Calculated properties

Task: estimate the r2SCAN result for NbPt<sub>3</sub> [I4/mmm] ((001) biaxial strain, ε = -1.2%).
Answer: calculated band gap 0.00 eV

Task: estimate the rev-vdW-DF2 result for Nb2Zr2CN3 [R-3m].
Answer: calculated band gap 0.00 eV

Q: What does HSE06 give for Mg<sub>2</sub>GdAg [I4/mmm]?
A: The calculated band gap is 0.00 eV.

Q: What does HSE06 give for Ti<sub>3</sub>Pt<sub>2</sub>NiSi<sub>3</sub> [P3m1] (+2% strain along [11-20], no Poisson relaxation)?
A: The calculated band gap is 1.29 eV.

Task: estimate the HSE06 result for NpP [P-6m2].
Answer: calculated band gap 0.00 eV

Task: estimate the LDA (VWN) result for AgYPo2 [R-3m].
Answer: calculated band gap 0.38 eV

Q: What does PBEsol give for Sc<sub>3</sub>Nb<sub>3</sub>Rh<sub>4</sub>In<sub>6</sub> [Amm2]?
A: The calculated band gap is 0.00 eV.

Task: estimate the B3PW91 result for CHI<sub>3</sub> [P6<sub>3</sub>] (at p = 8 GPa).
Answer: calculated band gap 2.53 eV

Task: estimate the PBEsol result for ScRuZn<sub>5</sub> [P4/mmm] (fixed ScRuAl<sub>5</sub> cell).
Answer: calculated band gap 0.00 eV

Q: What does HSE06+D3(BJ) give for VSe<sub>5</sub> [Cmcm] (FM state)?
A: The calculated band gap is 0.00 eV.

Task: estimate the r2SCAN result for ZnTl<sub>3</sub>AsSe<sub>4</sub> [P1] ((001)-plane biaxial strain: +1%, cell clamped out of plane).
Answer: calculated band gap 0.35 eV

Q: What does HSE06+D3 give for C<sub>10</sub>H<sub>12</sub>Sb<sub>2</sub>O<sub>4</sub> [P-1]?
A: The calculated band gap is 4.45 eV.

Q: What does LDA (VWN) give for cubic perovskite PbVO<sub>3</sub>?
A: The calculated band gap is 0.00 eV.

Q: What does LDA give for Co<sub>4</sub>Ni<sub>3</sub>Ga [I4/mmm]?
A: The calculated band gap is 0.00 eV.

Task: estimate the r2SCAN result for TlVN<sub>2</sub> [Fd-3m].
Answer: calculated band gap 0.82 eV

Q: What does PBEsol give for La<sub>8</sub>P<sub>3</sub>NS<sub>3</sub> [R-3m]?
A: The calculated band gap is 0.00 eV.

Task: estimate the RS-DDH result for brookite TiO<sub>2</sub> [Pbca].
Answer: calculated band gap 3.69 eV
In experiments on it, the band gap is 3.0 eV (brookite).

Task: estimate the HISS result for C6H4F8N2O6 [P-1] (+1.6% biaxial strain in the (100) plane).
Answer: calculated band gap 7.34 eV

Task: estimate the HSE06 result for CaAl<sub>2</sub>Te<sub>4</sub> [I422].
Answer: calculated band gap 2.07 eV

Q: What does HSE12s give for Ca<sub>4</sub>Sb<sub>2</sub>S [I-42d]?
A: The calculated band gap is 1.70 eV.

Task: estimate the optB88-vdW result for Mg<sub>6</sub>SnO<sub>8</sub> [Fm-3m] ((001) biaxial strain, ε = +1.5%).
Answer: calculated band gap 3.84 eV

Q: What does PBEsol give for TaPd [Pm-3m]?
A: The calculated band gap is 0.00 eV.

Task: estimate the TASK result for Ru6PtNi2 [P-3m1] (at 3 GPa).
Answer: calculated band gap 0.00 eV

Task: estimate the r2SCAN result for Mo<sub>2</sub>IrCo<sub>5</sub> [Amm2].
Answer: calculated band gap 0.00 eV

Q: What does HSE06 give for ZrNb<sub>3</sub>Mo<sub>3</sub>Al [R3]?
A: The calculated band gap is 0.00 eV.

Q: What does PBEsol give for FeRhPdGa [F-43m]?
A: The calculated band gap is 0.00 eV.

Q: What does HSE12 give for LaCuPb [P6<sub>3</sub>mc]?
A: The calculated band gap is 0.00 eV.

Q: What does HSE06 give for Cu6Fe2SnS8 [P-4m2] (-1.5% biaxial strain in the (001) plane) (remark: not the ground state)?
A: The calculated band gap is 0.00 eV.

Q: What does HSE06@PBE give for Li<sub>2</sub>HCl [R-3m] ((0001) biaxial strain, ε = +2%)?
A: The calculated band gap is 5.03 eV.

Task: estimate the LDA result for WMoCo<sub>3</sub>Al<sub>3</sub> [Pmm2].
Answer: calculated band gap 0.00 eV

Task: estimate the HSE06 result for NpAs<sub>2</sub> [P4/nmm].
Answer: calculated band gap 0.00 eV

Q: What does LAK give for orthorhombic ZrAl4GeS10 [Amm2, #38]?
A: The calculated band gap is 1.09 eV.